* FeMoO4 (P-1): r²SCAN+U site magnetic moment (max.) 3.39 Bohr magnetons, μ_0M 0.00 T, energy of the lowest non-ferromagnetic order relative to the ferromagnetic state -8 meV per magnetic atom
* CsCu2Br3(021) (Cmcm): r²SCAN+rVV10 surface energy 0.29 J/m^2